Relaxed structures from a DFT study of these cases:
- an O vacancy with added H near the interface of monoclinic HfO2(001) on amorphous SiO2
- an O vacancy near the interface of monoclinic HfO2(001) on amorphous SiO2

They can include metastable forms and reference structures, such as a clean host or a free molecule. Learned potentials proposed many of the starting structures, and made any amorphous part.

A periodic cell (HHf50O177Si39, charge +3), relaxed in r2SCAN:
267
Lattice="11.4649 0 0 0.1224 11.5557 0 0 0 26.6217" pbc="T T T"
O 0.529 4.079 0.042
O 10.462 1.841 0.107
O 2.879 8.654 0.082
O 7.958 8.85 0.137
O 3.421 11.328 0.086
O 1.189 6.741 0.216
O 6.136 4.177 0.307
O 2.774 2.299 0.52
O 9.651 5.296 0.543
O 0.586 9.312 0.505
O 7.431 0.276 0.642
O 5.496 7.075 0.685
Hf 5.661 11.413 0.688
Hf 3.592 6.804 0.874
Hf 10.002 9.018 0.96
Hf 0.766 2.238 1.198
Hf 7.757 4.505 1.218
Hf 4.692 3.212 1.347
Hf 9.119 0.769 1.391
Hf 2.385 10.108 1.524
Hf 0.144 5.58 1.554
Hf 6.842 8.003 1.673
O 1.165 0.313 1.784
O 8.284 2.686 1.827
O 3.621 4.954 1.771
O 10.639 7.354 2.014
O 5.946 9.775 1.993
O 5.459 1.493 2.374
O 10.116 10.694 2.431
O 0.917 3.776 2.54
O 7.755 6.176 2.47
O 3.285 8.37 2.573
O 10.797 1.753 2.743
O 3.871 10.979 2.733
O 6.299 4.061 2.826
O 8.621 8.665 2.764
O 1.637 6.278 2.865
O 3.515 2.879 3.207
O 10.324 5.101 3.234
O 8.081 0.512 3.329
O 1.242 9.743 3.286
O 5.833 7.546 3.457
Hf 7.148 2.316 3.625
Hf 0.309 11.554 3.639
Hf 2.621 4.644 3.684
Hf 9.522 6.95 3.678
Hf 4.822 9.343 3.724
Hf 3.924 1.08 3.97
Hf 10.875 3.348 4.136
Hf 1.777 7.941 4.112
Hf 8.648 10.269 4.122
Hf 6.317 5.703 4.155
O 1.922 0.807 4.399
O 8.861 3.007 4.507
O 4.342 5.375 4.534
O 11.233 7.566 4.579
O 6.642 9.847 4.677
O 5.854 1.312 5.02
O 1.313 3.635 5.107
O 8.236 5.87 5.131
O 10.508 10.527 5.076
O 3.659 8.246 5.183
O 4.318 10.767 5.297
O 11.146 1.44 5.352
O 6.598 3.768 5.395
O 2.076 6.083 5.446
O 8.94 8.333 5.416
O 3.611 2.069 5.894
O 1.381 8.986 5.938
O 10.502 4.357 5.975
O 8.242 11.211 6.028
O 5.999 6.732 6.073
Hf 6.205 11.196 6.154
Hf 1.6 1.742 6.272
Hf 8.497 3.975 6.324
Hf 10.874 8.6 6.335
Hf 3.932 6.362 6.375
Hf 9.918 0.383 6.728
Hf 5.296 2.813 6.738
Hf 3.122 9.647 6.728
Hf 0.78 5.047 6.785
Hf 7.844 7.163 6.752
O 8.965 2.182 7.134
O 2.231 11.458 7.068
O 4.405 4.578 7.193
O 11.316 6.847 7.253
O 6.2 1.093 7.679
O 1.665 3.351 7.72
O 10.919 10.241 7.686
O 8.607 5.6 7.768
O 4.049 7.94 7.809
O 5.088 10.342 7.814
O 0.124 1.265 7.945
O 7.038 3.629 8.017
O 9.333 8.176 8.018
O 2.444 5.925 8.07
O 2.074 9.289 8.529
O 8.871 0.066 8.568
O 4.263 2.434 8.557
O 11.172 4.699 8.644
O 6.747 7.132 8.664
Hf 7.943 1.879 8.921
H 7.328 10.634 8.917
Hf 1.141 11.12 8.882
Hf 3.303 4.217 9.012
Hf 10.252 6.485 9.086
Hf 5.512 8.656 9.071
Hf 4.712 0.613 9.29
O 7.358 9.742 9.302
Hf 0.179 2.878 9.387
Hf 9.549 9.774 9.364
Hf 7.081 5.189 9.477
Hf 2.446 7.527 9.509
O 2.764 0.197 9.679
O 9.648 2.439 9.874
O 5.09 4.897 9.878
O 0.524 7.086 9.967
O 11.347 10.12 10.231
O 6.618 0.789 10.258
O 2.035 3.147 10.322
O 8.959 5.397 10.412
O 0.487 0.97 10.536
O 7.335 3.282 10.546
O 4.404 7.688 10.454
O 5.155 10.182 10.527
O 2.832 5.574 10.686
O 9.708 7.961 10.684
O 4.355 1.594 11.052
O 8.972 10.853 11.108
O 2.135 8.813 11.167
O 11.254 3.844 11.27
O 6.703 6.019 11.526
Hf 2.325 1.182 11.553
Hf 9.227 3.611 11.624
Hf 7.035 10.513 11.616
Hf 4.695 5.84 11.725
Hf 6.148 2.185 11.831
Hf 0.135 8.238 11.777
Hf 10.752 11.527 11.847
O 7.343 8.652 11.945
Hf 3.879 9.432 11.985
Hf 1.549 4.556 12.094
Hf 8.394 7.009 12.329
O 3.101 11.136 12.374
O 4.998 3.812 12.527
O 1.468 6.845 12.622
O 10.957 9.823 12.718
O 9.651 1.647 12.795
O 7.253 0.646 12.883
O 2.548 2.841 12.863
O 4.023 7.643 13.04
O 0.737 0.62 13.097
O 7.62 3.047 13.068
O 9.303 4.959 13.09
O 10.469 7.052 13.131
O 5.528 10.473 13.121
O 3.266 5.343 13.337
O 4.793 1.54 13.602
Si 3.994 3.035 13.598
Si 8.275 1.69 13.69
O 0.421 4.743 13.664
Si 2.713 6.849 13.659
Si 10.553 5.583 13.953
O 1.612 9.805 14.245
Si 5.064 0.006 14.293
O 8.038 7.097 14.263
Si 0.884 11.295 14.46
O 10.833 11.085 15.034
O 3.866 3.437 15.1
O 2.287 7.404 15.111
O 3.976 10.93 15.105
O 8.231 1.668 15.3
O 6.176 0.255 15.407
O 10.364 5.42 15.538
O 8.935 9.23 15.47
Si 1.581 8.806 15.554
O 1.613 0.445 15.652
Si 8.213 7.778 15.723
O 11.48 8.673 15.898
Si 10.337 9.842 15.981
Si 6.909 1.399 16.281
Si 2.935 11.12 16.327
O 6.021 2.759 16.421
O 6.752 7.917 16.36
Si 4.617 3.588 16.523
O 4.767 5.179 16.729
O 2.387 9.626 16.704
O 9.05 7.015 16.906
Si 10.243 5.934 17.079
O 0.166 6.623 17.542
O 10.211 10.375 17.475
O 3.466 0.347 17.555
O 3.569 2.994 17.578
O 4.575 7.726 17.625
O 7.197 0.8 17.742
Si 6.083 8.337 17.765
Si 4.206 6.165 17.904
O 6.318 9.923 17.861
O 2.625 6.009 18.086
O 9.977 4.784 18.224
Si 3.099 1.696 18.404
O 1.517 1.682 18.684
Si 7.025 11.082 18.746
Si 1.216 6.402 18.754
O 6.675 7.688 19.142
Si 10.062 10.601 19.064
O 4.997 5.662 19.22
O 10.738 0.387 19.447
O 8.467 10.684 19.38
O 1.37 7.746 19.619
O 3.982 1.718 19.733
Si 10.707 4.421 19.671
O 0.655 5.214 19.692
Si 0.382 1.489 19.836
O 11.019 2.864 19.918
O 10.761 9.38 19.868
O 5.933 11.357 19.9
Si 6.16 6.434 20.029
O 7.402 5.462 20.326
Si 0.736 8.939 20.478
O 1.81 10.163 20.462
Si 4.819 0.768 20.727
O 9.816 4.876 20.946
O 1.173 1.044 21.206
O 5.855 1.686 21.548
O 5.474 6.82 21.461
O 3.664 0.002 21.605
Si 8.343 5.013 21.56
Si 2.176 11.273 21.6
O 5.241 4.182 21.971
O 0.528 8.503 22.035
O 7.769 3.59 22.152
Si 6.27 2.994 22.37
Si 5.04 5.69 22.533
O 8.3 6.174 22.725
O 1.666 10.643 23.037
O 3.541 5.793 23.073
Si 0.723 9.343 23.397
O 6.073 2.496 23.918
O 5.978 5.827 23.855
Si 7.378 6.58 24.005
O 10.751 9.785 23.992
O 10.107 0.691 24.335
O 7.114 8.146 24.293
O 11.204 2.987 24.409
O 1.704 4.664 24.354
Si 3.219 5.155 24.526
O 8.247 10.423 24.535
O 3.527 1.429 24.582
O 1.328 8.404 24.581
O 10.705 5.507 24.761
Si 9.784 10.761 24.809
Si 4.811 2.426 24.891
O 4.126 3.88 24.98
Si 0.322 4.355 25.043
Si 11.062 1.617 25.197
O 8.12 6.004 25.35
Si 7.262 9.396 25.313
O 1.105 1.1 25.694
O 3.448 6.222 25.671
Si 9.673 6.203 25.777
O 5.924 10.156 25.788
Si 2.747 1.101 25.962
O 10.136 7.71 26.028
Si 1.378 8.217 26.171
O 5.208 1.821 26.376
O 9.954 10.778 26.444

A periodic cell (HHf50O177Si39, charge +3), relaxed in r2SCAN:
267
Lattice="11.4649 0 0 0.1224 11.5557 0 0 0 26.6217" pbc="T T T"
O 0.526 4.074 0.035
O 10.455 1.838 0.091
O 2.866 8.646 0.078
O 3.409 11.317 0.065
O 1.178 6.733 0.208
O 7.946 8.835 0.158
O 6.117 4.161 0.277
O 2.763 2.286 0.504
O 9.667 5.282 0.546
O 0.574 9.303 0.495
O 7.425 0.267 0.621
Hf 5.654 11.41 0.671
O 5.47 7.059 0.751
Hf 3.559 6.795 0.889
Hf 9.995 9.007 0.964
Hf 0.756 2.237 1.186
Hf 7.755 4.49 1.157
Hf 4.673 3.195 1.319
Hf 9.12 0.751 1.365
Hf 2.371 10.112 1.504
Hf 0.142 5.573 1.557
Hf 6.834 7.999 1.699
O 1.149 0.311 1.764
O 8.276 2.675 1.788
O 3.616 4.94 1.767
O 10.629 7.346 2.014
O 5.942 9.777 1.995
O 5.45 1.482 2.353
O 7.734 6.137 2.447
O 10.107 10.679 2.418
O 0.917 3.773 2.535
O 3.291 8.386 2.568
O 10.785 1.751 2.728
O 3.856 10.999 2.712
O 6.283 4.024 2.778
O 1.659 6.285 2.848
O 8.614 8.641 2.779
O 3.526 2.891 3.2
O 10.328 5.106 3.241
O 8.075 0.495 3.3
O 1.24 9.75 3.272
O 5.865 7.554 3.53
Hf 0.184 0.007 3.633
Hf 7.154 2.279 3.592
Hf 2.63 4.648 3.687
Hf 9.528 6.946 3.697
Hf 4.797 9.393 3.704
Hf 3.921 1.093 3.973
Hf 10.875 3.342 4.131
Hf 6.333 5.589 4.078
Hf 1.776 7.957 4.103
Hf 8.648 10.26 4.125
O 1.918 0.821 4.383
O 8.84 3.015 4.481
O 4.353 5.412 4.546
O 11.236 7.577 4.565
O 6.631 9.84 4.683
O 5.862 1.329 5.009
O 1.306 3.653 5.096
O 8.171 5.894 5.136
O 10.511 10.538 5.053
H 5.91 7.622 5.231
O 3.664 8.265 5.174
O 11.146 1.455 5.338
O 4.322 10.795 5.282
O 6.575 3.818 5.37
O 2.055 6.099 5.442
O 8.962 8.338 5.431
O 3.606 2.099 5.879
O 1.393 8.989 5.924
O 10.484 4.36 5.96
O 5.97 7.03 6.021
O 8.243 11.222 6
Hf 6.218 11.21 6.168
Hf 1.597 1.747 6.277
Hf 8.49 3.967 6.319
Hf 10.896 8.62 6.347
Hf 3.837 6.389 6.41
Hf 9.919 0.39 6.723
Hf 5.286 2.836 6.739
Hf 3.126 9.662 6.743
Hf 0.752 5.047 6.794
Hf 7.932 7.173 6.829
O 8.949 2.183 7.109
O 2.224 11.467 7.053
O 4.458 4.646 7.193
O 11.302 6.856 7.248
O 6.177 1.123 7.657
O 1.665 3.357 7.703
O 10.902 10.253 7.655
O 8.656 5.581 7.757
O 4.017 7.947 7.815
O 5.107 10.332 7.788
O 0.116 1.274 7.932
O 7.039 3.641 7.995
O 9.323 8.174 8.034
O 2.43 5.926 8.051
O 8.864 0.086 8.541
O 4.258 2.461 8.537
O 2.05 9.306 8.513
O 11.184 4.708 8.64
O 6.706 7.062 8.56
Hf 7.928 1.87 8.921
Hf 1.106 11.117 8.89
Hf 3.312 4.235 9.017
Hf 10.27 6.498 9.129
Hf 5.595 8.718 9.088
Hf 4.717 0.619 9.291
Hf 0.176 2.884 9.388
Hf 9.399 9.826 9.381
Hf 7.088 5.187 9.486
Hf 2.481 7.561 9.513
O 7.365 9.548 9.577
O 2.748 0.224 9.651
O 9.645 2.446 9.854
O 5.1 4.892 9.889
O 0.548 7.087 9.957
O 6.601 0.828 10.243
O 11.287 10.136 10.208
O 2.039 3.177 10.307
O 8.972 5.373 10.389
O 4.445 7.717 10.448
O 0.487 0.986 10.531
O 7.337 3.293 10.539
O 5.103 10.224 10.511
O 2.85 5.605 10.67
O 9.713 7.924 10.723
O 4.34 1.617 11.033
O 2.13 8.83 11.141
O 8.969 10.914 11.125
O 11.262 3.847 11.266
Hf 2.323 1.207 11.54
O 6.721 6.085 11.503
Hf 9.23 3.608 11.621
Hf 7.05 10.473 11.58
Hf 4.71 5.868 11.717
Hf 6.144 2.184 11.823
Hf 0.122 8.24 11.768
Hf 10.762 11.529 11.841
Hf 3.869 9.462 11.981
Hf 1.552 4.582 12.085
O 7.448 8.718 12.236
Hf 8.411 7.024 12.406
O 3.059 11.152 12.355
O 5.01 3.837 12.517
O 1.474 6.852 12.602
O 10.971 9.825 12.712
O 9.647 1.654 12.779
O 2.552 2.868 12.849
O 7.237 0.653 12.861
O 4.019 7.663 13.028
O 0.724 0.637 13.11
O 7.62 3.054 13.055
O 9.338 4.948 13.088
O 5.49 10.501 13.083
O 10.486 7.061 13.175
O 3.277 5.359 13.323
O 4.79 1.567 13.585
Si 3.999 3.068 13.584
Si 2.716 6.862 13.646
Si 8.267 1.687 13.667
O 0.447 4.756 13.671
Si 10.569 5.578 13.973
O 1.609 9.809 14.246
Si 5.057 0.026 14.266
O 8.076 6.987 14.347
Si 0.868 11.296 14.462
O 10.816 11.064 15.026
O 3.873 3.46 15.091
O 2.289 7.405 15.101
O 3.957 10.974 15.079
O 8.227 1.662 15.279
O 6.169 0.252 15.387
O 8.947 9.18 15.5
O 10.379 5.393 15.557
Si 1.592 8.808 15.553
O 1.583 0.435 15.671
Si 8.237 7.726 15.774
O 11.498 8.67 15.925
Si 10.34 9.825 15.988
Si 6.909 1.391 16.259
Si 2.932 11.127 16.316
O 6.021 2.75 16.411
O 6.772 7.873 16.403
Si 4.623 3.586 16.516
O 4.787 5.171 16.746
O 2.419 9.621 16.693
O 9.078 6.984 16.967
Si 10.27 5.9 17.101
O 0.201 6.583 17.548
O 10.219 10.386 17.474
O 3.465 0.346 17.55
O 3.57 2.989 17.567
O 7.204 0.792 17.721
O 4.584 7.718 17.651
Si 6.091 8.331 17.786
Si 4.229 6.152 17.925
O 6.327 9.918 17.851
O 2.653 5.982 18.123
O 10.005 4.754 18.251
Si 3.101 1.694 18.398
O 1.522 1.683 18.691
Si 7.034 11.08 18.73
Si 1.239 6.381 18.771
Si 10.068 10.602 19.061
O 5.031 5.657 19.238
O 6.679 7.71 19.18
O 8.473 10.686 19.375
O 10.747 0.383 19.461
O 1.381 7.738 19.619
O 3.986 1.714 19.728
Si 10.729 4.409 19.701
O 0.673 5.208 19.726
Si 0.395 1.48 19.848
O 10.767 9.375 19.861
O 5.942 11.355 19.886
O 11.037 2.854 19.959
Si 6.18 6.443 20.052
O 7.428 5.481 20.353
Si 0.741 8.932 20.47
O 1.819 10.152 20.461
Si 4.827 0.761 20.714
O 9.835 4.867 20.977
O 1.19 1.031 21.215
O 5.863 1.678 21.538
O 5.487 6.817 21.486
Si 8.36 5.006 21.582
Si 2.192 11.259 21.597
O 3.803 11.544 21.599
O 5.239 4.173 21.965
O 0.526 8.497 22.028
O 7.77 3.581 22.157
Si 6.27 2.985 22.36
Si 5.043 5.677 22.54
O 8.315 6.148 22.768
O 1.683 10.627 23.037
O 3.545 5.788 23.081
Si 0.728 9.335 23.388
O 6.064 2.487 23.909
O 5.977 5.789 23.869
Si 7.372 6.543 24.033
O 10.76 9.786 23.988
O 10.085 0.685 24.329
O 7.109 8.107 24.325
O 11.202 2.982 24.397
O 1.697 4.673 24.353
Si 3.216 5.151 24.531
O 8.245 10.387 24.536
O 3.514 1.419 24.563
O 1.322 8.387 24.573
O 10.693 5.498 24.755
Si 9.779 10.748 24.801
Si 4.798 2.414 24.873
O 4.109 3.864 24.981
Si 0.316 4.35 25.036
Si 11.053 1.609 25.18
Si 7.257 9.371 25.324
O 8.107 5.964 25.39
O 1.093 1.088 25.676
O 3.454 6.21 25.684
Si 9.671 6.192 25.782
O 5.918 10.133 25.788
Si 2.733 1.09 25.941
O 10.118 7.704 26.021
Si 1.368 8.209 26.161
O 5.196 1.801 26.356
O 9.947 10.769 26.438

A periodic cell (HHf50O177Si39, charge +3), relaxed in r2SCAN:
267
Lattice="11.4649 0 0 0.1224 11.5557 0 0 0 26.6217" pbc="T T T"
O 0.523 4.083 0.034
O 10.454 1.846 0.098
O 2.873 8.657 0.071
O 7.954 8.858 0.135
O 3.414 11.329 0.077
O 1.187 6.742 0.215
O 6.123 4.182 0.299
O 2.765 2.3 0.512
O 9.649 5.297 0.545
O 0.58 9.313 0.496
O 7.425 0.28 0.639
O 5.494 7.08 0.673
Hf 5.654 11.418 0.679
Hf 3.591 6.81 0.862
Hf 9.995 9.023 0.955
Hf 0.758 2.244 1.187
Hf 7.745 4.513 1.209
Hf 4.682 3.217 1.34
Hf 9.113 0.775 1.385
Hf 2.377 10.109 1.513
Hf 0.138 5.585 1.55
Hf 6.834 8.01 1.668
O 1.155 0.314 1.769
O 8.275 2.693 1.819
O 3.61 4.963 1.763
O 10.631 7.361 2.012
O 5.932 9.78 1.984
O 5.45 1.496 2.364
O 10.106 10.697 2.423
O 0.91 3.781 2.53
O 7.746 6.184 2.461
O 3.272 8.373 2.565
O 10.791 1.758 2.733
O 3.858 10.984 2.724
O 6.29 4.066 2.817
O 8.611 8.671 2.766
O 1.62 6.282 2.87
O 3.509 2.887 3.201
O 10.318 5.11 3.232
O 8.075 0.517 3.33
O 1.232 9.747 3.277
O 5.821 7.554 3.447
Hf 0.182 0.001 3.62
Hf 7.141 2.324 3.617
Hf 2.618 4.655 3.681
Hf 9.515 6.958 3.679
Hf 4.806 9.348 3.716
Hf 3.913 1.085 3.955
Hf 10.874 3.359 4.122
Hf 6.306 5.712 4.147
Hf 1.759 7.947 4.113
Hf 8.634 10.271 4.12
O 1.909 0.82 4.384
O 8.862 3.001 4.5
O 4.335 5.381 4.528
O 11.216 7.583 4.582
O 6.628 9.865 4.664
O 5.837 1.321 5.003
O 1.311 3.64 5.098
O 8.233 5.869 5.119
O 10.498 10.546 5.066
O 3.641 8.256 5.176
O 11.138 1.447 5.341
O 4.299 10.773 5.289
O 6.598 3.766 5.386
O 2.073 6.092 5.445
O 8.928 8.346 5.426
O 3.6 2.064 5.889
O 1.361 8.994 5.94
O 10.503 4.355 5.965
O 5.993 6.732 6.048
O 8.23 11.207 6.048
Hf 6.181 11.21 6.138
Hf 1.597 1.738 6.268
Hf 8.501 3.974 6.311
Hf 3.931 6.383 6.38
Hf 10.858 8.607 6.356
Hf 9.93 0.402 6.682
Hf 5.278 2.826 6.722
Hf 7.838 7.15 6.75
Hf 3.107 9.645 6.731
Hf 0.787 5.043 6.776
O 2.19 11.454 7.056
O 8.944 2.183 7.151
O 4.392 4.585 7.182
O 11.317 6.841 7.242
O 6.205 1.117 7.66
O 1.657 3.333 7.714
O 10.829 10.267 7.697
O 8.617 5.589 7.755
O 4.041 7.96 7.805
O 5.088 10.365 7.8
O 0.07 1.254 7.944
O 7.011 3.673 8.015
O 9.327 8.14 8.027
O 2.44 5.923 8.07
H 7.982 11.173 8.362
O 2.04 9.291 8.52
O 8.711 0.044 8.557
O 4.271 2.447 8.552
O 11.172 4.684 8.629
O 6.72 7.112 8.611
Hf 7.865 2.005 8.942
Hf 1.104 11.108 8.885
Hf 3.309 4.225 9.014
Hf 10.269 6.458 9.081
Hf 5.585 8.734 9.081
Hf 4.712 0.615 9.285
Hf 0.17 2.869 9.385
Hf 7.077 5.249 9.487
Hf 2.477 7.541 9.499
O 7.377 9.629 9.5
Hf 9.462 9.654 9.466
O 2.742 0.222 9.646
O 9.621 2.419 9.86
O 5.089 4.914 9.88
O 0.532 7.085 9.959
O 6.61 0.859 10.242
O 11.32 10.112 10.232
O 2.026 3.165 10.312
O 8.969 5.388 10.399
O 4.438 7.723 10.448
O 0.477 0.973 10.534
O 5.121 10.227 10.52
O 7.319 3.331 10.555
O 2.839 5.596 10.688
O 9.706 7.945 10.704
O 4.338 1.599 11.045
O 8.988 10.884 11.124
O 2.138 8.802 11.158
O 11.248 3.841 11.259
Hf 2.322 1.19 11.54
O 6.709 6.081 11.517
Hf 9.224 3.614 11.625
Hf 7.054 10.492 11.566
Hf 4.696 5.865 11.721
Hf 6.133 2.185 11.835
Hf 0.155 8.229 11.778
Hf 10.766 11.518 11.858
Hf 3.883 9.441 11.982
Hf 1.547 4.564 12.085
O 7.434 8.71 12.165
O 3.06 11.129 12.343
Hf 8.396 7.017 12.409
O 5 3.833 12.522
O 1.47 6.843 12.636
O 10.974 9.806 12.72
O 9.649 1.645 12.786
O 7.24 0.648 12.859
O 2.547 2.854 12.85
O 4.024 7.642 13.035
O 0.734 0.627 13.114
O 7.619 3.047 13.058
O 9.317 4.942 13.1
O 5.499 10.493 13.086
O 10.475 7.045 13.15
O 3.269 5.342 13.338
O 4.793 1.562 13.588
Si 3.989 3.061 13.59
Si 8.269 1.681 13.671
O 0.429 4.735 13.663
Si 2.721 6.848 13.667
Si 10.563 5.571 13.967
Si 5.063 0.019 14.268
O 8.06 7.009 14.339
O 1.618 9.807 14.256
Si 0.88 11.294 14.47
O 10.825 11.067 15.028
O 3.853 3.433 15.101
O 2.303 7.406 15.119
O 3.961 10.97 15.08
O 8.227 1.661 15.283
O 6.173 0.25 15.388
O 8.958 9.183 15.491
O 10.381 5.408 15.553
Si 1.603 8.81 15.566
O 1.593 0.439 15.677
Si 8.234 7.739 15.773
O 11.508 8.676 15.934
Si 10.347 9.829 15.991
Si 6.906 1.392 16.264
Si 2.943 11.133 16.324
O 6.018 2.752 16.407
O 6.77 7.895 16.395
Si 4.617 3.586 16.517
O 4.771 5.178 16.719
O 2.428 9.628 16.705
O 9.071 6.987 16.96
Si 10.268 5.908 17.101
O 3.482 0.36 17.548
O 0.196 6.594 17.549
O 10.212 10.391 17.474
O 3.577 3.002 17.587
O 4.583 7.721 17.641
O 7.198 0.796 17.726
Si 6.088 8.336 17.784
Si 4.225 6.154 17.909
O 6.321 9.923 17.86
O 2.649 5.991 18.116
O 10.005 4.759 18.246
Si 3.109 1.7 18.408
O 1.527 1.678 18.691
Si 7.031 11.085 18.739
Si 1.237 6.389 18.771
Si 10.068 10.607 19.064
O 5.038 5.645 19.21
O 6.68 7.702 19.167
O 8.473 10.692 19.378
O 10.748 0.388 19.459
O 1.381 7.745 19.619
O 3.989 1.718 19.74
Si 10.729 4.413 19.699
O 0.672 5.214 19.722
Si 0.398 1.483 19.848
O 10.769 9.379 19.858
O 5.942 11.361 19.895
O 11.042 2.86 19.952
Si 6.178 6.432 20.036
O 7.424 5.47 20.339
Si 0.741 8.939 20.473
O 1.819 10.159 20.463
Si 4.829 0.766 20.728
O 9.832 4.871 20.97
O 1.191 1.036 21.216
O 5.474 6.813 21.46
O 5.866 1.681 21.552
Si 8.356 5.013 21.576
Si 2.191 11.264 21.603
O 3.802 11.548 21.607
O 5.245 4.176 21.966
O 0.524 8.503 22.03
O 7.774 3.589 22.161
Si 6.275 2.991 22.371
Si 5.039 5.683 22.53
O 8.305 6.17 22.744
O 1.68 10.632 23.04
O 3.538 5.786 23.063
Si 0.724 9.34 23.392
O 6.069 2.499 23.92
O 5.973 5.82 23.855
Si 7.37 6.576 24.014
O 10.756 9.791 23.989
O 10.098 0.695 24.326
O 1.691 4.678 24.346
O 7.106 8.142 24.298
O 11.199 2.99 24.4
Si 3.209 5.157 24.517
O 8.246 10.417 24.526
O 3.521 1.429 24.575
O 1.32 8.392 24.574
O 10.689 5.507 24.757
Si 9.782 10.763 24.802
Si 4.802 2.429 24.886
O 4.112 3.879 24.975
Si 0.312 4.359 25.036
Si 11.054 1.62 25.187
Si 7.258 9.399 25.309
O 8.107 6.002 25.366
O 1.097 1.103 25.685
O 3.444 6.226 25.66
Si 9.664 6.204 25.779
O 5.922 10.162 25.779
Si 2.739 1.102 25.953
O 10.128 7.711 26.025
Si 1.373 8.216 26.164
O 5.199 1.824 26.371
O 9.95 10.783 26.438
